* Ga2Al3(10-11) slab (R-3m, No. 166), 7.5 Å thick: PBEsol surface energy σ 0.8 J m⁻²
* Fe2B(100) slab (I4/mcm, No. 140), 7.5 Å thick: HSE06 (remark: doubtful: it includes the strain energy of another functional's geometry) surface energy σ 3.1 J m⁻²
* Ca2AsH (P4/nmm), (100) surface, 8.7 Å film: r2SCAN+rVV10 surface energy σ 0.8 J m⁻²
* Sc5Ag4In(110) slab (P4/mmm, No. 123), 4.8 Å thick: PET-OMAD-S (machine-learned potential) surface energy σ 1.1 J m⁻²
* BaSr2CrF8 (P-1), (110) surface, 7.1 Å film: HISS (remark: doubtful: it includes the strain energy of another functional's geometry) surface energy σ 0.3 J m⁻²
* Cd3Zn2SeTe4(100) slab (I-4m2, No. 119), 4.4 Å thick: PBEsol surface energy σ 0.2 J m⁻²
* PtNi2Cu3 (P3m1), (11-20) surface, 5.2 Å film: HSE06 (remark: doubtful: it includes the strain energy of another functional's geometry) surface energy σ 1.6 J m⁻²
* CaNbO3 (Pnma), (001) surface, 8.2 Å film: r2SCAN+D3(BJ) (remark: doubtful: it includes the strain energy of another functional's geometry) surface energy σ 1.6 J m⁻²
* CsKSiH6 (F-43m), (110) surface, 11.4 Å film: MS-B86bl (remark: doubtful: it includes the strain energy of another functional's geometry) surface energy σ 0.1 J m⁻²
* In2PAs(110) slab (P4/mmm, No. 123), 13.9 Å thick: PBEsol surface energy σ 0.5 J m⁻²
* Au8AgIn2(001) slab (Immm, No. 71), 5.9 Å thick: PBEsol surface energy σ 1.0 J m⁻²
* Pt5Al (P-62m), (10-10) surface, 8.3 Å film: r2SCAN+SOC (remark: doubtful: it includes the strain energy of another functional's geometry) surface energy σ 2.0 J m⁻²
* HfZr3CN3(110) slab (P4mm, No. 99), 11.4 Å thick: PET-OMat-S (machine-learned potential) surface energy σ 1.2 J m⁻²
* YbNiGa(001) slab (Pnma, No. 62), 7.3 Å thick: HSEsol (remark: doubtful: it includes the strain energy of another functional's geometry) surface energy σ 1.2 J m⁻²
* YIrGa (Pnma), (001) surface, 15.4 Å film: PBEsol surface energy σ 1.6 J m⁻²
* GaAl2N3(100) slab (I-4m2, No. 119), 4.7 Å thick: r2SCAN surface energy σ 2.4 J m⁻²
* BaCaCdPAs (Cmc21), (110) surface, 12.7 Å film: HSE12s (remark: doubtful: it includes the strain energy of another functional's geometry) surface energy σ 0.9 J m⁻²
* CsClF(110) slab (I4/mmm, No. 139), 9.0 Å thick: HISS (remark: doubtful: it includes the strain energy of another functional's geometry) surface energy σ 0.1 J m⁻²
* WVO4 (P-421m), (100) surface, 9.4 Å film: LDA (remark: doubtful: it includes the strain energy of another functional's geometry) surface energy σ 1.6 J m⁻²
* RhCo (I41/amd), (110) surface, 7.7 Å film: r2SCAN surface energy σ 2.3 J m⁻²
* Rb2IrO2F4(110) slab (C2/m, No. 12), 15.5 Å thick: r2SCAN surface energy σ 0.2 J m⁻²
* Rh2In2Sn(10-10) slab (P-3m1, No. 164), 7.7 Å thick: PET-OMAD-S (machine-learned potential) surface energy σ 1.5 J m⁻²
* Ni2GaSi(110) slab (P4/mmm, No. 123), 5.9 Å thick: r2SCAN surface energy σ 1.1 J m⁻²
* MgNi6Ge6 (P6/mmm), (10-11) surface, 11.4 Å film: r2SCAN+rVV10 surface energy σ 1.3 J m⁻²
* MgCdO2(010) slab (Pmmn, No. 59), 9.0 Å thick: OFR2 (remark: doubtful: it includes the strain energy of another functional's geometry) surface energy σ 0.8 J m⁻²
* IrCo2(11-20) slab (P-6m2, No. 187), 5.2 Å thick: PBEsol (remark: not the ground state) surface energy σ 3.0 J m⁻²
* IrPdSi2 (P21/m), (110) surface, 8.8 Å film: HISS (remark: doubtful: it includes the strain energy of another functional's geometry) surface energy σ 2.1 J m⁻²
* L10 FeNi(110) slab, 8.7 Å thick: WC surface energy σ 3.0 J m⁻²
* Nb3Ru4Al (P4/mmm), (110) surface, 10.8 Å film: PET-MAD-S 1.6 (machine-learned potential) surface energy σ 2.3 J m⁻²
* Pd2Au2Cu (C2/m), (110) surface, 7.1 Å film: HSE06 (remark: doubtful: it includes the strain energy of another functional's geometry) surface energy σ 1.4 J m⁻²
* Ti5Mn4Co(110) slab (P4/mmm, No. 123), 6.2 Å thick: r2SCAN+rVV10 (remark: doubtful: it includes the strain energy of another functional's geometry) surface energy σ 2.3 J m⁻²
* Co2PtNi3 (Amm2), (010) surface, 3.9 Å film: HSE06 (remark: doubtful: it includes the strain energy of another functional's geometry) surface energy σ 1.7 J m⁻²